| Crystal | Symmetry | System | Method | Remark | Result |
|---|---|---|---|---|---|
| wurtzite GaN | P63mc | O on N's site next to Sn on Ga's site, charge 0, atom: O with 3 Ga at 1.89 to 1.91 Å, part of the defect | DFT-r2SCAN | - | ground-state Bader charge of O -1.33 e |
| am-InGaZnO$_{4}$ with a surface OH concentration of 6.9 per nm² | - | surface O atom (bonded to Ga and In, and to Zr of the adsorbate; 0.4 Å below the adsorbate-free surface's top heavy atom) beside reacted Zr(NMe2)4 (turned into C8H25N4Zr (with H from the slab, on Ga and O)), coverage 0.86 per nm² | r2SCAN on r2SCAN+rVV10 geometries | one small patch, and a learned potential made the glass; the surface is metastable, as it has a lower form; other products may be lower | ground-state Bader charge of O -1.29 e; final-state Bader charge of O, including the core-hole charge -0.80 e |
| half-monolayer (2×1) phase of O in triply coordinated sites on Mo(110) | - | surface O atom (bonded to 3 Mo, and to Ta of the adsorbate; 0.1 Å above the adsorbate-free surface's top heavy atom; one of 2 alike) beside reacted TaCl5 (split into Cl4Ta (on Mo and O) and Cl (on Mo)), coverage 0.89 per nm² | r2SCAN on r2SCAN+rVV10 geometries | other products may be lower | ground-state Bader charge of O -1.18 e; final-state Bader charge of O, including the core-hole charge -0.80 e; range of initial-state O 1s core-level shifts among like atoms (max − min) 0.15 eV |
| Ta$_{2}$O$_{5}$ (amorphous) contacted on both sides by TiN(001) | - | O atom (bonded to 3 Ta at 2.02 to 2.17 Å; 5.1 Å into the amorphous Ta2O5 from the electrode's outer plane) in a stack | DFT-r2SCAN | one small model of the interface | ground-state Bader charge of O -1.28 e |
| silicon (100) surface (2×1) whose dimers each carry one hydrogen atom and one OH group, with all the groups on the same side of the row | - | surface O atom (bonded to Si, and to Mo of the adsorbate; level with the adsorbate-free surface's top heavy atom; one of 2 alike) beside the adsorbed product of the step O-H* + O-MoO2Cl* → (O)2MoO2* + HCl (earlier: MoO2Cl2 binds at O-H and loses Cl as HCl), coverage 0.85 per nm² | r2SCAN on r2SCAN+rVV10 geometries | the product may have lower forms; less sure, as electrons probably drifted into a level that the hole pulls down | final-state Bader charge of O, including the core-hole charge -0.83 e |
| clean Ru(0001) surface | - | O atom (in C8H10O2Ru; bonded to C, and to Ru of the surface; one of 2 alike) of the adsorbed product of the step Ru(dmbd)(CO)3 → Ru(dmbd)(CO)2* + CO* (dmbd = 2,3-dimethylbutadiene), coverage 0.99 per nm² | r2SCAN on r2SCAN+rVV10 geometries | the product may have lower forms | ground-state Bader charge of O -1.13 e; final-state Bader charge of O, including the core-hole charge -0.76 e; core-hole-induced increase in the adsorbate's Bader electron count (overestimates CT) 0.86; range of initial-state O 1s core-level shifts among like atoms (max − min) 0.10 eV |
| hexagonal lanthanum oxide | - | point defect Sb$_{La}$, charge 0, atom: O with 5 La at 2.43 to 2.83 Å, 3.1 Å from the defect | DFT-r2SCAN | - | ground-state Bader charge of O -1.41 e; Bader charge difference Δq of O (defective minus pristine crystal) 0.03 e |
| Ni2Si | Pnma | O migration by the interstitial mechanism, at the highest saddle for diffusion within the (001) plane, O next to 1 Si and 2 Ni | DFT-r2SCAN | - | q$_{Bader}$(O) -1.39 e; oxygen atomic volume V from Bader partitioning 8.8 Å³ |
| surface of dried amorphous SiO$_{2}$, with exposed Si atoms under strain and 1.4 free OH per square nanometre | - | surface O atom (bonded to Si, and to Hf of the adsorbate; 0.8 Å below the adsorbate-free surface's top heavy atom) beside reacted HfCl4 (split into Cl3Hf (on O) and Cl (on Si)), coverage 0.69 per nm² | r2SCAN on r2SCAN+rVV10 geometries | one small patch, and a learned potential made the glass; the surface is metastable, as it has a lower form; other products may be lower | ground-state Bader charge of O -1.40 e; final-state Bader charge of O, including the core-hole charge -0.81 e |
| amorphous Al2O3 with 7.2 OH per nm² | - | surface O atom (bonded to 3 Al; 3.8 Å below the adsorbate-free surface's top heavy atom) beside reacted InMe3 (split into C2H6In (on O) and CH3 (on Al)), coverage 0.90 per nm² | r2SCAN on r2SCAN+rVV10 geometries | one small patch, and a learned potential made the glass; the surface is metastable, as it has a lower form; other products may be lower | ground-state Bader charge of O -1.66 e; final-state Bader charge of O, including the core-hole charge -0.95 e |
| RuAl(110) (clean surface) | - | O atom (bonded to C and Ti, and to Al of the surface; one of 2 alike) of intact adsorbed Ti(OMe)4, coverage 1.00 per nm² | r2SCAN on r2SCAN+rVV10 geometries | - | ground-state Bader charge of O -1.35 e; final-state Bader charge of O, including the core-hole charge -0.82 e; core-hole-induced increase in the adsorbate's Bader electron count (overestimates CT) 0.48 |
| clean rutile TiO$_{2}$(110) | - | surface O atom (bonded to 3 Ti, and to Hf of the adsorbate; 1.1 Å below the adsorbate-free surface's top heavy atom) beside the adsorbed product of the step HfCl4 → HfCl3* + Cl*, coverage 0.87 per nm² | r2SCAN on r2SCAN+rVV10 geometries | the product may have lower forms | ground-state Bader charge of O -1.25 e; final-state Bader charge of O, including the core-hole charge -0.81 e |
| monoclinic hafnium oxide | - | (V$_{O}$ + H$_{i}$) complex, charge +1, on the O site with 3 Hf at 2.04 to 2.14 Å, atom: O with 4 Hf at 2.13 to 2.30 Å, 2.4 Å from the defect | DFT-r2SCAN | the H fills the vacancy | ground-state Bader charge of O -1.36 e; Bader charge difference Δq of O (defective minus pristine crystal) -0.01 e |
| cubic yttrium oxide | Ia$\bar{3}$ | (Si$_{Y}$ + O$_{i}$) complex, charge +1, on the Y site with 6 O at 2.25 to 2.33 Å | DFT-r2SCAN | - | q$_{Bader}$(O) for one atom 3.1 Å from the defect center -1.42 e; Y Bader charge (mean of 4 atoms, 3.4 Å from defect centre) 2.21 e; q$_{Bader}$(Y) for one atom 3.6 Å from the defect center 2.21 e; q$_{Bader}$(O) for one atom 3.7 Å from the defect center -1.46 e; q$_{Bader}$(Y) for one atom 3.7 Å from the defect center 2.21 e; q$_{Bader}$(O) for one atom 3.8 Å from the defect center -1.46 e |
| m-phase HfO$_{2}$(001) contacted on both sides by TaC(001) | - | O atom (bonded to 2 Hf at 1.92 to 1.96 Å with an angle of 110°; 2.4 Å into the monoclinic HfO2(001) from the electrode's outer plane) in a stack | DFT-r2SCAN | one small model of the interface | ground-state Bader charge of O -1.27 e; electron gain on the core-hole atom in bands within about 1 eV of the Fermi level 0.00 |
| ordered Hf$_{0.5}$Zr$_{0.5}$O$_{2}$ | Pc | (H$_{i}$ + O$_{i}$) complex, polar orthorhombic phase, Hf and Zr in alternate (001) planes, charge -3 | DFT-r2SCAN | - | q$_{Bader}$(O) for one atom 1.2 Å from the defect center -1.25 e; q$_{Bader}$(Zr) for one atom 1.6 Å from the defect center 2.56 e; q$_{Bader}$(Zr) for one atom 1.8 Å from the defect center 2.62 e; q$_{Bader}$(O) for one atom 2.0 Å from the defect center -1.29 e; q$_{Bader}$(O) for one atom 2.1 Å from the defect center -1.31 e; q$_{Bader}$(O) for one atom 2.5 Å from the defect center -1.31 e |
| zinc oxide (ZnO) | - | (Si$_{Zn}$ + Sn$_{Zn}$) complex, charge +2 | DFT-r2SCAN | - | q$_{Bader}$(O) for one atom 1.3 Å from the defect center -1.51 e; q$_{Bader}$(O) for one atom 1.9 Å from the defect center -1.50 e; O Bader charge (mean of 2 atoms, 2.7 Å from defect centre) -1.28 e; Zn Bader charge (mean of 2 atoms, 2.7 Å from defect centre) 1.27 e; Zn Bader charge (mean of 2 atoms, 2.9 Å from defect centre) 1.28 e; O Bader charge (mean of 2 atoms, 2.9 Å from defect centre) -1.48 e |
| rutile tin dioxide | - | point defect Pt$_{Sn}$, charge 0 | DFT-r2SCAN | - | O Bader charge (mean of 6 atoms, 2.0 Å from defect centre) -1.13 e; Sn Bader charge (mean of 2 atoms, 3.2 Å from defect centre) 2.57 e; O Bader charge (mean of 4 atoms, 3.6 Å from defect centre) -1.28 e; Sn Bader charge (mean of 3 atoms, 3.7 Å from defect centre) 2.57 e |
| gaseous tetraisopropoxotitanium (Ti(OiPr)4) | - | O atom (bonded to C and Ti; one of 4 alike), isolated molecule | r2SCAN on r2SCAN+rVV10 geometries | - | ground-state Bader charge of O -1.17 e; final-state Bader charge of O, including the core-hole charge -0.69 e; range of initial-state O 1s core-level shifts among like atoms (max − min) 0.45 eV |
| amorphous HfO$_{2}$ capacitor with TiN(001) electrodes and 5.2 excess O atoms per nm² | - | O atom (bonded to 4 Hf at 2.19 to 2.32 Å; 3.4 Å from the defect's centre; 4.9 Å into the amorphous HfO2 from the electrode's outer plane) at N on O's site (2.1 Å into the amorphous HfO2 from the electrode's outer plane) in a stack | DFT-r2SCAN | one small model of the interface; the stack has a lower, rebuilt form | ground-state Bader charge of O -1.38 e; electron gain on the core-hole atom in bands within about 1 eV of the Fermi level 0.00 |
| sinoite (disilicon dinitride oxide) | - | point defect Zn$_{Si}$, charge -2 | DFT-r2SCAN | - | q$_{Bader}$(O) for one atom 3.4 Å from the defect center -1.65 e; q$_{Bader}$(N) for one atom 3.6 Å from the defect center -2.33 e |
| m-zirconia | - | (F$_{i}$ + H$_{i}$) complex, charge 0 | DFT-r2SCAN | - | q$_{Bader}$(O) for one atom 3.0 Å from the defect center -1.29 e; O Bader charge (mean of 2 atoms, 3.1 Å from defect centre) -1.29 e; q$_{Bader}$(O) for one atom 3.5 Å from the defect center -1.35 e; q$_{Bader}$(O) for one atom 3.6 Å from the defect center -1.37 e; q$_{Bader}$(Zr) for one atom 3.7 Å from the defect center 2.68 e; q$_{Bader}$(Zr) for one atom 4.0 Å from the defect center 2.65 e |
| bare Cu(111) | - | O atom (in OH; bonded to H, and to 3 Cu of the surface) of reacted HO2 (split into OH (on Cu) and O (on Cu)), coverage 1.14 per nm² | r2SCAN on r2SCAN+rVV10 geometries | other products may be lower | ground-state Bader charge of O -1.26 e; final-state Bader charge of O, including the core-hole charge -0.87 e; core-hole-induced increase in the adsorbate's Bader electron count (overestimates CT) 0.47 |
| bare Rh(111) | - | O atom (bonded to C; O-C 1.19 Å) of intact adsorbed dicobalt hexacarbonyl tert-butylacetylene, coverage 1.01 per nm² | r2SCAN on r2SCAN+rVV10 geometries | at best metastable, as a reacted form is lower | ground-state Bader charge of O -1.16 e; final-state Bader charge of O, including the core-hole charge -0.77 e; core-hole-induced increase in the adsorbate's Bader electron count (overestimates CT) 0.88 |